Calculated properties

When a Pt_Pd center (next to 2 Bi, 2 Mn and 8 Pd) in BiPd6Mn (space group P4/mmm) (substitution level 1/24) is calculated with HSE06, the electronic DOS in a window of about ±0.4 eV centered on the Fermi energy is 0.424 states/eV per atom, the spin polarization near the Fermi level is -10.72 %, the M_tot per cell is 19.53 Bohr magnetons and the maximum atom-resolved spin moment is 4.496 Bohr magnetons.
We ran optB86b-vdW on a neutral S-on-Se antisite (site 5 of 6) in TaSn3S2Se6 (space group P3m1) (36-atom cell) and found that its electronic DOS in a window of about ±0.4 eV centered on the Fermi energy is 0.224 states/eV per atom.
We ran HISS on a V_Sc^{×} center (site 2 of 3) in GaRh6Sc5 (space group Immm) (24 atoms per supercell) and found that its electronic DOS in a window of about ±0.4 eV centered on the Fermi energy is 0.241 states/eV per atom.
We ran r2SCAN on an As_Sn center (site 2 of 3) in Sn4Ir3RhCa2 (space group C222) (substitution level 1/12) and found that its electronic DOS in a window of about ±0.4 eV centered on the Fermi energy is 0.470 states/eV per atom.
When a P_N center in ZrHf3N (space group Pm-3m) (substitution level 1/8) is calculated with optB88-vdW, the electronic DOS in a window of about ±0.4 eV centered on the Fermi energy is 0.817 states/eV per atom.
We ran HSE06 on V3Al (space group Pm-3n) and found that its electronic DOS in a window of about ±0.4 eV centered on the Fermi energy is 0.699 states/eV per atom, its spin polarization near the Fermi level is -44.79 % and its maximum atom-resolved spin moment is 0.557 Bohr magnetons.
We ran r2SCAN on NiSr2Ge (space group R3m) and found that its electronic DOS in a window of about ±0.4 eV centered on the Fermi energy is 0.820 states/eV per atom.
We ran r2SCAN+SOC on a Sb_Si center (next to 5 Si, 4 Ta and 1 W) in WTaSi4 (space group C2/m) (substitution level 1/24) and found that its electronic DOS in a window of about ±0.4 eV centered on the Fermi energy is 0.227 states/eV per atom.
We ran HSE06 on Pd3HfTe7Se (space group P3m1) and found that its electronic DOS in a window of about ±0.4 eV centered on the Fermi energy is 0.345 states/eV per atom.
We ran PBEsol on a Mo_Sn center in SnIr (space group P-3m1) (substitution level 1/18) and found that its electronic DOS in a window of about ±0.4 eV centered on the Fermi energy is 0.438 states/eV per atom.
We ran HSE06 on WTaGeSi3 (space group P4mm) and found that its electronic DOS in a window of about ±0.4 eV centered on the Fermi energy is 0.189 states/eV per atom.
When a Si_Al center (next to 6 Ag and 4 Al) in Al5Ag7Y (space group C2) (substitution level 1/10) is calculated with AM05, the electronic DOS in a window of about ±0.4 eV centered on the Fermi energy is 0.295 states/eV per atom.
When Pt5MnAs (space group P4/mmm) is calculated with r2SCAN, the electronic DOS in a window of about ±0.4 eV centered on the Fermi energy is 0.433 states/eV per atom, the spin polarization near the Fermi level is 20.45 %, the maximum atom-resolved spin moment is 4.275 Bohr magnetons and the orbital moment of the most magnetic element is 0.025 Bohr magnetons.
When a V_Ge^{×} center (next to 3 Au and 1 Ge) in Au5Ba4Ge3 (space group Cm) (36 atoms per supercell) is calculated with WC, the electronic DOS in a window of about ±0.4 eV centered on the Fermi energy is 0.404 states/eV per atom.
We ran r2SCAN on a K_Ba center in cubic MoBaO3 (with 25% potassium) and found that its electronic DOS in a window of about ±0.4 eV centered on the Fermi energy is 0.366 states/eV per atom.
When Sc4Pb5Ge3 (space group Cm) is calculated with HSE06, the electronic DOS in a window of about ±0.4 eV centered on the Fermi energy is 0.428 states/eV per atom and the ΔE_mix vs. Cmcm ScGe2 and Cmcm ScPb2 is 86.76 meV per atom.